formula & space group & case & theory & remark & result \\
\hline
amorphous Ga-Zn oxide (Ga:Zn = 1:2) & - & O atom (bonded to 4 Zn at 1.94 to 2.23 Å), defect-free, quenched sample 4 & LAK on r2SCAN geometries & such values missed their lab check; a learned potential made the glass; the sign means little, as η is near 1 & ¹⁷O NMR quadrupolar coupling parameter C_Q -0.55 MHz \\
wurtzite ZnO & P63mc & Cu on Zn's site next to Si on Zn's site, in its lowest form at each charge & HSE06 & a doubtful electronic state; not checked against measurements & relaxation volume (charge state +2, electron reservoir at the VBM) 1.5 Å³; relaxation volume of the defect with charge +2, electron chemical potential at the CBM 6.7 Å³; rate of change of the formation energy with equibiaxial tensile strain in (001), charge +2, Fermi level at the top of the valence band -85 meV/%; strain sensitivity of the defect formation energy under [100] uniaxial tensile stress, signed minimum over orientations (q = +2, Fermi level at VBM) -30 meV/%; formation energy change per unit tensile strain under [100] uniaxial stress, highest value over orientations, q = +2, E$_{F}$ at the valence band maximum -12 meV/% \\
gaseous Ni(OH)(dmamp) & - & name: (1-dimethylamino-2-methyl-2-propoxo)(hydroxo)nickel & G0W0@ωB97X-D3(BJ)//ωB97X-D3(BJ) & not checked against measurements & negative of the energy of occupied level 31 relative to vacuum, counted from the highest, degenerate levels grouped 15.1 eV; negative of the energy of occupied level 32 relative to vacuum, counted from the highest, degenerate levels grouped 15.2 eV; negative of the energy of occupied level 33 relative to vacuum, counted from the highest, degenerate levels grouped 15.4 eV; negative of the energy of occupied level 34 relative to vacuum, counted from the highest, degenerate levels grouped 16.5 eV; negative of the energy of occupied level 35 relative to vacuum, counted from the highest, degenerate levels grouped 16.7 eV; negative of the energy of occupied level 36 relative to vacuum, counted from the highest, degenerate levels grouped 16.9 eV \\
polar orthorhombic (Pca21) HfO2 with Gd on 6.25% of the cation sites and compensating vacancies on 1.56% of the O sites & - & (111) film at -2% biaxial strain, one quasi-random Hf30Gd2O63 cell, uniform polarization reversal through the tetragonal structure & PBEsol & not checked against measurements & energy barrier for polarization reversal 55.1 meV per formula unit; energy difference between the reversed and initial states at fixed dopant positions 25.2 meV per formula unit; switched charge density along c divided by two (P$_{s}$) 52.2 μC/cm² \\